Calculated properties

| Formula | Symmetry | Theory | Elastic Debye temperature [K] |
|---|---|---|---|
| Au₃Rb₂CsAs₂ | R3̄m | DFT-PBEsol | 125.8 |
| Cs2SI2Cl2Br2 | Fmmm | DFT-PBEsol | 140.0 |